First-principles data

| crystal | symmetry | method | remark | formation energy referenced to the I4mm phases of Ag2CuGa2 and Au2CuGa2 [meV per atom] |
|---|---|---|---|---|
| intermetallic Ag3AuCu2Ga4 | Amm2, No. 38 | PET-OMat-S (machine-learned potential) | doubtful: the cell and its end members may not have kept one structure | -5.671 |